Computed values

We ran r2SCAN on AgIn5 (No. 140) (under 1 GPa pressure) and found that its change in volume is -1.970 %.
We ran r2SCAN on La2Ni3ZnSb4 (P-4m2) (+1% uniaxial strain along [110]) (remark: doubtful: the average over energy may be far from the value at the Fermi level itself, and can even change the other way) and found that its density of states within about 0.2 eV of the Fermi level is 0.369 states/eV per atom.
We ran PBEsol+DMFT on ordered Cs0.5Rb0.5CuF3 (No. 97) (under 6 GPa pressure) and found that its largest lasting moment of a d shell in the paramagnet is 0.957 μB and its largest instantaneous moment of a d shell is 0.981 μB.
We ran MACE-MPA-0 (machine-learned potential) on Fe2Pt5Ni3 (C2/m) (-1% uniaxial strain along [010]) and found that its volume is 14 Å³ per atom.
When ordered CdSe0.125S0.375Te0.5 (No. 6) (under 1 GPa pressure) is calculated with HSE06, the longest distance from S to its first shell of neighbours is 2.624 Å and the change in volume is -2.040 %.
We ran MACE-MPA-0 (machine-learned potential) on PdNi5B2 (No. 71) and found that its lowest optical phonon at the zone centre (negative if imaginary) is 115.5 cm⁻¹.
We ran PBEsol on Y2InC (No. 194) and found that its elastic constant C33 is 138.7 GPa, its elastic constant C44 is 29.96 GPa, its Poisson's ratio (Hill average) is 0.293, its longitudinal speed of sound in a polycrystal is 4.545 km/s, its transverse speed of sound in a polycrystal is 2.457 km/s and its elastic Debye temperature is 290.5 K.
We ran PBEsol on cadmium metasilicate (No. 14) (-2% strain applied along the [010] axis) and found that its static dielectric constant is 9.
We ran r2SCAN+D3(BJ) on demicheleite-(Br) (bismuth sulfide bromide) and found that its hole mass (harmonic mean over directions) is 0.930 m_e.
When TiCo2CuAlGa (No. 25) (Pmm2 ordered phase, 0% dissimilar pairs) is calculated with r2SCAN, the density of states within about 0.4 eV of the Fermi level is 0.554 states/eV per atom and the energy relative to the Pmm2 order with 50% unlike pairs is -2.863 meV/atom.
When sudovikovite (platinum(IV) selenide) ((0001) plane strained biaxially by +1.5%) is calculated with LDA (remark: doubtful: it relaxed to a cell whose proportions differ from the given one's by over 8%), the density of states within about 0.2 eV of the Fermi level is 0.275 states/eV per atom, the mean Fermi velocity is 4.963 10⁵ m/s, the energy relative to the unstrained cell is 5.463 meV/atom and the mean in-plane stress, positive in tension is 3.102 GPa.
When Ti4AlC2S (P-6m2) is calculated with OFR2, the density of states within about 0.2 eV of the Fermi level is 0.287 states/eV per atom.
When sodium tetrathiotantalate (No. 121) is calculated with PBEsol, the formation energy is -1.1 eV per atom.
When copper cadmium germanium sulfide (No. 1) is calculated with WC, the electron effective mass is 0.11 electron masses.
When Pb2YNbO6 (No. 12) ((001) plane strained biaxially by +1.6%) is calculated with HSE06, the calculated smallest direct gap is 3.265 eV, the energy relative to the unstrained cell is 4.402 meV/atom and the mean in-plane stress, positive in tension is 3.160 GPa.
We ran PBEsol on Cr5B3 (No. 140) (shear strain of +1.12% between the [001] and [100] directions) and found that its density of states within about 0.4 eV of the Fermi level is 0.797 states/eV per atom, its energy relative to the unstrained cell is 0.791 meV/atom and its shear stress is 2.518 GPa.
When ordered Cs2AuSb0.5P0.5 (No. 38) is calculated with PET-OMat-S (machine-learned potential) (remark: without LO-TO splitting), the highest zone-center phonon is 286 cm⁻¹.
We ran LDA on Al5Te6 (No. 12) (in the In5Te6 lattice) and found that its calculated band gap is 0.0 eV.
When LaAuZn2Si (No. 44) (+2.4% strain applied along the [100] axis) is calculated with r2SCAN, the density of states within about 0.2 eV of the Fermi level is 0.344 states/eV per atom, the energy relative to the unstrained cell is 3.577 meV/atom and the uniaxial stress, positive in tension is 2.599 GPa.
We ran SevenNet-0 (machine-learned potential) on Y2Pt4ZnIn3 (P-4m2) and found that its lowest optical phonon at the zone centre (negative if imaginary) is 24.58 cm⁻¹.
When HfSSe (No. 186) is calculated with LDA, the density of states within about 0.2 eV of the Fermi level is 0.139 states/eV per atom.
We ran r2SCAN on RbIBr (No. 8) and found that its shear modulus (Hill average) is 2.60 GPa, its Young's modulus (Hill average) is 7.14 GPa, its Poisson's ratio (Hill average) is 0.374, its longitudinal speed of sound in a polycrystal is 1.934 km/s and its transverse speed of sound in a polycrystal is 0.868 km/s.
We ran r2SCAN on InB3NP3 (No. 6) and found that its volume is 13 Å³ per atom.
When V5W3Pd4 (No. 107) (I4mm ordered phase, 50% dissimilar pairs) is calculated with AM05 (remark: doubtful: it includes the strain energy of another functional's geometry), the formation energy is 0.0 eV per atom.